First-principles data

CsZn2Br5 [No. 11] was studied in r²SCAN+SOC, where its valence-band spin-splitting energy equals 0.00 meV, its valence-band spin-splitting coefficient α equals 0.00 eV Å, its spin splitting of the conduction band equals 0.00 meV and its spin-splitting parameter α of the conduction band equals 0.00 eV Å. Rb3Lu(BO3)2 [No. 164] was studied in r²SCAN+SOC, where its valence-band spin-splitting energy equals 0.00 meV, its valence-band spin-splitting coefficient α equals 0.00 eV Å, its spin splitting of the conduction band equals 0.00 meV and its spin-splitting parameter α of the conduction band equals 0.00 eV Å. Within r²SCAN+SOC, ScF3 [No. 191] is found to have a valence-band spin-splitting energy of 0.00 meV, a valence-band spin-splitting coefficient α of 0.00 eV Å, a spin splitting of the conduction band of 0.00 meV and a spin-splitting parameter α of the conduction band of 0.00 eV Å. BaZrO3 [No. 74] was studied in r²SCAN+SOC, where its valence-band spin-splitting energy equals 0.00 meV, its valence-band spin-splitting coefficient α equals 0.00 eV Å, its conduction-band split-off energy equals 0.083 eV, its spin splitting of the conduction band equals 0.00 meV and its spin-splitting parameter α of the conduction band equals 0.00 eV Å. BaCaSiS4 [No. 11] was studied in r²SCAN+SOC, where its valence-band spin-splitting energy equals 0.00 meV, its valence-band spin-splitting coefficient α equals 0.00 eV Å, its spin splitting of the conduction band equals 0.00 meV and its spin-splitting parameter α of the conduction band equals 0.00 eV Å. ZnIn2S4 [No. 10] was studied in r²SCAN+SOC, where its valence-band spin-splitting energy equals 0.00 meV, its valence-band spin-splitting coefficient α equals 0.00 eV Å, its spin splitting of the conduction band equals 0.00 meV and its spin-splitting parameter α of the conduction band equals 0.00 eV Å. K4CoIr3S8 [No. 166] was studied in r²SCAN+SOC, where its valence-band spin-splitting energy equals 0.00 meV, its valence-band spin-splitting coefficient α equals 0.00 eV Å, its spin splitting of the conduction band equals 0.00 meV and its spin-splitting parameter α of the conduction band equals 0.00 eV Å. Within r²SCAN+SOC, Tl2PbSiO4 [Pmn21] is found to have a valence-band spin-splitting energy of 0.00 meV and a spin splitting of the conduction band of 22 meV. Ba4OSe2S [No. 74] was studied in r²SCAN+SOC, where its valence-band spin-splitting energy equals 0.00 meV, its valence-band spin-splitting coefficient α equals 0.00 eV Å, its spin splitting of the conduction band equals 0.00 meV and its spin-splitting parameter α of the conduction band equals 0.00 eV Å. Ba2AuO3 [Cmcm] was studied in r²SCAN+SOC, where its valence-band spin-splitting energy equals 0.00 meV, its valence-band spin-splitting coefficient α equals 0.00 eV Å, its spin splitting of the conduction band equals 0.00 meV and its spin-splitting parameter α of the conduction band equals 0.00 eV Å. K2Pb2Te2S [No. 12] was studied in r²SCAN+SOC, where its valence-band spin-splitting energy equals 0.00 meV, its valence-band spin-splitting coefficient α equals 0.00 eV Å, its spin splitting of the conduction band equals 0.00 meV and its spin-splitting parameter α of the conduction band equals 0.00 eV Å. C6H11I3N2 [No. 2] was studied in r²SCAN+SOC, where its valence-band spin-splitting energy equals 0.00 meV, its valence-band spin-splitting coefficient α equals 0.00 eV Å, its spin splitting of the conduction band equals 0.00 meV and its spin-splitting parameter α of the conduction band equals 0.00 eV Å.